First-principles data

When tetragonal Al4Co3Ti8 (space group P-4m2, tetragonal) is calculated with r2SCAN, the μ_0M_s is 0.26 T and the P(EF) is -7 %. We ran r2SCAN on rhombohedral Bi6O12Zr (space group R-3, rhombohedral) and found that its μ_0M_s is 0.079 T and its P(EF) is -64 %. We ran r2SCAN+U+rVV10 on monoclinic Cl6Hg2In3Ti (space group C2/m, monoclinic) and found that its μ_0M_s is 0.034 T. We ran r2SCAN on tetragonal Cr3FeV4 (space group P4/mmm, tetragonal) and found that its μ_0M_s is 0.16 T and its P(EF) is -55 %. When 1T-chromium disulfide is calculated with r2SCAN+rVV10, the μ_0M_s is 0.48 T and the P(EF) is 70 %. When tetragonal Co8V (space group I4/mmm, tetragonal) is calculated with r2SCAN, the μ_0M_s is 1.37 T and the P(EF) is -63 %. We ran r2SCAN+U on monoclinic Bi2MoNpO8 (space group C2/m, monoclinic) and found that its μ_0M_s is 0.20 T. When tetragonal Al2Gd3 (space group P42/mnm, tetragonal) is calculated with r2SCAN, the μ_0M_s is 2.17 T and the P(EF) is 29 %. In the lab, Al2Gd3 (phase not stated) shows a saturation moment per atom of 4.26 μB. We ran r2SCAN on CaCuMgF6 (space group P-31c) and found that its μ_0M_s is 0.10 T. When Fe2RhCu (space group P4/mmm) is calculated with r2SCAN, the μ_0M_s is 1.61 T and the P(EF) is -48 %. When triclinic C26H24CoF2N8O10 (space group P-1, triclinic) is calculated with r2SCAN+rVV10, the μ_0M_s is 0.053 T. We ran r2SCAN+rVV10 on trigonal HgI6U2 (space group P-31m, trigonal) and found that its μ_0M_s is 0.16 T.